First-principles data

Calculations on W<sub>2</sub>NiCoAs<sub>4</sub> in P-3m1 with PBEsol (remark: without LO-TO splitting) yield a maximum zone-center phonon frequency (no LO-TO splitting) of 278 cm-1.
With HSE06, we obtain for Hg<sub>3</sub>S<sub>2</sub>Se in Imm2 (on the lattice of Cd3S2Se) a calculated band-gap energy of 0.17 eV.
With HISS, we obtain for Mo<sub>2</sub>AsP in Pmc2<sub>1</sub> an atomic volume of 14.9 A^3/atom.
With PET-MAD-S 1.6+D3(BJ) (machine-learned potential), we obtain for Ba<sub>4</sub>AsSe<sub>2</sub>Br in P2/m (on the lattice of Ba4AsSe2Cl) (remark: without LO-TO splitting) a maximum zone-center phonon frequency (no LO-TO splitting) of 147 cm-1.